Calculations on SrPdSb (space group P6₃/mmc) with MS1 (remark: doubtful: it includes the strain energy of another functional's geometry) yield a heat of formation of -0.96 eV/atom.
Calculations on Nb₂Ru₅Co (space group Pmmm) with DFT (LDA) (remark: doubtful: it includes the strain energy of another functional's geometry) yield a heat of formation of -0.13 eV/atom.
With DFT-PBEsol, we obtain for HfGeSi₂O₈ (space group P3) a heat of formation of -2.55 eV/atom.
With rSCAN, we obtain for WIr₂Ga (space group P4/mmm) (remark: doubtful: it includes the strain energy of another functional's geometry) a heat of formation of -0.41 eV/atom.
With MACE-MPA-0 (machine-learned potential), we obtain for MoWIr₆Ge₈ (space group R3) a heat of formation of -0.14 eV/atom.
With PET-OMat-S (machine-learned potential), we obtain for Ga5N2P2Sb (space group I-4m2) a heat of formation of -0.12 eV/atom.
Calculations on Zr₇AlN₂ (space group Fm-3m) with BEEF-vdW yield a heat of formation of -0.77 eV/atom.
With r²SCAN+rVV10, we obtain for Bi2Sb2Te3S3 (space group Pm) a heat of formation of -0.26 eV/atom.
With DFT (r2SCAN), we obtain for Ta₂Nb₃Pt (space group Cmmm) a heat of formation of -0.24 eV/atom.
Calculations on Fe2CoNi4 (space group Imm2) with PET-OMat-S (machine-learned potential) yield a heat of formation of -0.02 eV/atom.
With MS2, we obtain for HfTi₂Pd₄Sb₄ (space group Ama2) (remark: doubtful: it includes the strain energy of another functional's geometry) a heat of formation of -0.66 eV/atom.
Calculations on Zr₅Bi (space group Cmmm) with DFT (r2SCAN) yield a heat of formation of -0.17 eV/atom.